1. a Si dangling bond (backed by two O and one Ge) near the interface of SiO2 on Ge(001), 1.1 Å into the amorphous SiO2 from interface 2, total charge 0, reaction: Si• + HF → Si-F + H: HISS (remark: one path at one site in one model; the released atom ends up bonded, not free; not checked against measurements) initial-state energy, E_IS, with the lone neutral dangling bond and HF in the gas phase as the energy zero -0.18 eV, E_TS relative to neutral DB + HF(g) 0.11 eV, reaction energy at infinite separation of reactants and products -0.65 eV
2. SiO₂/Si₀.₇₅Ge₀.₂₅(001) strained to Si, Si dangling bond (backed by two Si and one Ge, a centre of the Pb family) near the interface, 0.9 Å into the Si0.75Ge0.25 from interface 1, total charge 0, reaction: Si• + HF → Si-F + H: RPBE (remark: one path at one site in one model; the released atom ends up bonded, not free; not checked against measurements) initial-state energy, E_IS, with the lone neutral dangling bond and HF in the gas phase as the energy zero 0.09 eV, E_TS relative to neutral DB + HF(g) 1.46 eV, reaction energy at infinite separation of reactants and products 0.56 eV
3. C₃≡Si• defect near the nitrided SiO₂/4H-SiC interface on the (0001) and (000-1) faces, 0.7 Å into the 4H-SiC from interface 1, the Si face, (0001), of 4H-SiC against nitrided SiO2, total charge 0, reaction: Si• + HF → Si-F + H: HISS (remark: one path at one site in one model; the reactants have a lower arrangement; not checked against measurements) initial-state energy, E_IS, with the lone neutral dangling bond and HF in the gas phase as the energy zero 0.16 eV
4. silicon dangling bond back-bonded to three silicon atoms near the interface of Si₂N₂O with Si(001), 1.0 Å into the Si from interface 2, total charge 0, reaction: Si• + HF → Si-F + H: RPBE (remark: one path at one site in one model; the released atom ends up bonded, not free; not checked against measurements) initial-state energy, E_IS, with the lone neutral dangling bond and HF in the gas phase as the energy zero 0.89 eV, relative energy of the final state (zero: separated neutral dangling bond and HF gas molecule) 0.48 eV, reaction energy at infinite separation of reactants and products 0.96 eV
5. a Si dangling bond (backed by three Si) near the interface of Al2O3 on Si(001), 0.5 Å into the Si from interface 2, the lower (001) face of Si against Al2O3, total charge 0, reaction: Si• + HF → Si-F + H: HSE06 (remark: one path at one site in one model; the released atom ends up bonded, not free; an end point may not be fully relaxed; the path dips below its start; not checked against measurements) initial-state energy, E_IS, with the lone neutral dangling bond and HF in the gas phase as the energy zero -0.24 eV
6. Si₂Ge≡Si• centre near the interface of SiO₂ on Si₀.₅Ge₀.₅(001) pseudomorphically strained to Si, 0.8 Å into the Si0.5Ge0.5 from interface 2, total charge 0, reaction: Si• + HF → Si-F + H: HSE06 (remark: one path at one site in one model; the bonds that change differ from those named; the released atom ends up bonded, not free; not checked against measurements) initial-state energy, E_IS, with the lone neutral dangling bond and HF in the gas phase as the energy zero 0.06 eV, E_TS relative to neutral DB + HF(g) 1.42 eV, relative energy of the final state (zero: separated neutral dangling bond and HF gas molecule) -0.63 eV, reaction energy at infinite separation of reactants and products 0.44 eV
7. Si dangling bond (Si₂Ge back-bonds) near the interface of HfO₂/SiO₂ with Si₀.₇₅Ge₀.₂₅(001) strained to the Si lattice, 0.4 Å into the Si0.75Ge0.25 from interface 1, the upper (001) face of Si0.75Ge0.25 against SiO2, total charge 0, reaction: among the atoms of Si• + HF, a step that breaks Ge-Si, Hf-F and O-H and forms Si-F and Si-H: r2SCAN (remark: one path at one site in one model; not checked against measurements) initial-state energy, E_IS, with the lone neutral dangling bond and HF in the gas phase as the energy zero -1.92 eV, relative energy of the final state (zero: separated neutral dangling bond and HF gas molecule) -1.12 eV, reaction energy at infinite separation of reactants and products 0.21 eV
8. N3≡Si• dangling bond near the Si₃N₄/Al₀.₂₅Ga₀.₇₅N polar-face interfaces, 1.0 Å into the amorphous Si3N4 from interface 2, the N face, (000-1), of Al0.25Ga0.75N against Si3N4, total charge 0, reaction: Si• + HF → Si-F + H: r²SCAN+rVV10 (remark: one path at one site in one model; the released atom ends up bonded, not free; the start was held apart, and is no minimum; not checked against measurements) initial-state energy, E_IS, with the lone neutral dangling bond and HF in the gas phase as the energy zero -0.74 eV